Simulation summary

ωB97M-V//ωB97X-D3(BJ) run on gas-phase dissociation Ti(allyl)Cl3⁺ (rearranged) → Ti(allyl)Cl2⁺ + Cl (remark: not checked against measurements) finished: 0 K dissociation energy = 2.57 eV
transition-state theory on rev-vdW-DF2//r²SCAN+rVV10 (no better than guessing on published processes) run on OH-terminated Cu2O(100) (5.6 bridging groups per nm², a model for native Cu oxide) relative to OH-terminated amorphous SiO2 (4.1 groups per nm²), initial uptake of HfCl4 after the inhibitor butanethiol (100 Pa; a layer with a one-molecule gap in each cell wherever it stays), precursor gas at 10 Pa (remark: this method missed its lab check on sticking probabilities; first steps on ideal surfaces, not a film's selectivity; one patch of a glass that a learned potential made; the slab has a lower form; this approach missed its lab check on selectivity) finished: log10 of the uptake rate on oxidised Cu over that on SiO2 at 350 °C = -10.4
PBE0-D3(BJ)/SMD//B3LYP-D4 run on the aqueous reaction H2O + Si(OH)(OSiH3)2(NHSiH3) → SiH3(NH2) + Si(OH)2(OSiH3)2, undissociated molecules at 1 mol/L in pure water, no explicit solvent (remark: checked against only a few measurements) finished: reaction Gibbs energy ΔrG at 25 °C = -32.4 kJ/mol
HSE06 on r²SCAN geometries run on amorphous Si3N4 with one added Sb atom, q = +2 e, Fermi level in mid-gap, arithmetic mean over the global-minimum sites of the cells (remark: not checked against measurements; a learned potential made the glass; the guest binds to a flaw of the glass in some cells) finished: incorporation energy relative to an isolated Sb atom = 1.47 eV